{"compound": "4H-SiC", "space_group": "P63mc", "system": "Zr on C's site, 4H polytype, quasi-cubic (k) C site, charge +1, 1 unpaired electron, Zr relaxed off the site, no free-carrier scattering, 1e20 defects/cm³, averaged over directions", "method": "r2SCAN + T-matrix and Boltzmann transport", "remark": "this method missed its lab check on dopants that give free carriers; the defect's scattering is probably a little low; leaves out scattering by the defect's spin or reorientation", "κ_L (300 K, defect IFC perturbation only) [W m-1 K-1]": 203}